crystal & symmetry & system & functional & remark & result \\
\hline
orthorhombic GeS & Pnma & sheet, 1 layer & DFT (LDA) & doubtful: it includes the strain energy of another functional's geometry & ΔEf -0.23 eV per atom \\
2H-WTe2 & - & sheet, 4 layers thick & rev-vdW-DF2 & - & average distance from each atom to its closest neighbor 2.742 Å; z_max − z_min of the atomic positions 24.82 Å; average spacing between adjacent layers 7.058 Å \\
ordered Sb2Se1.5Te1.5 & Pm, monoclinic & sheet, 1-layer-thick film & DFT-HSE06 & doubtful & CBM depth below vacuum 4.59 eV \\
NbNiAl2 & I-4m2, tetragonal & mercury-for-aluminum substitution (HgAl) (site 1 of 2), 1/18 substitution & DFT-r2SCAN & doubtful: it includes the strain energy of another functional's geometry & substitution energy 1.80 eV \\
Bi3SbTe6 & Cm & - & PET-MAD-S 1.6+D3(BJ) (machine-learned potential) & - & volume 34.5 Å³/atom \\
(111)-oriented fluorite-type NiSi2 surface & - & slab thickness = 15.7 Å & DFT-PBEsol & - & average DOS within approximately ±0.2 eV of the Fermi level 0.329 states/eV per atom \\
(11-20)-oriented B2NP surface & P3m1, trigonal & slab thickness = 8.7 Å & optB88-vdW & - & CBM depth below vacuum 3.97 eV \\
Ca2Si & Fm-3m & (111) surface, 12.4 Å film & DFT-PBEsol & doubtful: it includes the strain energy of another functional's geometry & surface energy 0.56 J/m2 \\
(100)-oriented FeAlF5 surface & Immm, orthorhombic & slab thickness = 7.2 Å & vdW-DF-C09 & doubtful: it includes the strain energy of another functional's geometry & surface energy 0.92 J/m2 \\
ordered W0.5Mo0.5O3 & Pm, monoclinic & - & HSE06@PBE & - & calculated direct band gap 3.902 eV \\
BiSbSe3 & Pnma, orthorhombic & - & SevenNet-l3i5+D3(BJ) (machine-learned potential) & doubtful: it relaxed to a cell whose proportions differ from the given one's by over 8% & volume 26.9 Å³/atom \\
CrSiTe3 & - & neutral silicon-on-chromium antisite defect (SiCr) in a sheet, calculated in a cell of 30 atoms & revPBE & - & vacuum work function 4.44 eV \\
Rb4Pd3Ni3S8 & C2 & Ga substituting for Ni (site 3 of 3), 1 in 6 & DFT-r2SCAN & - & lattice parameter along the a axis 5.861 Å; unit-cell edge length b 27.51 Å; c lattice constant 6.094 Å; average of the 4 shortest interatomic distances from the doping site 2.339 Å; relative change in volume per atom 1.623 % \\
ordered MoS1.5Te0.25Se0.25 & Cm, monoclinic & - & rVV10 & - & calculated width of the largest electronic gap close to EF 0.504 eV; calculated HOMO-LUMO energy gap ΔEHL 0.504 eV \\
In2AlN3 & Cm, monoclinic & - & DFT-PBE & - & elastic Debye temperature θD 471.3 K \\
LuYO3 & Cm, monoclinic & - & MACE-MPA-0 (machine-learned potential) & - & elastic Debye temperature θD 377.4 K \\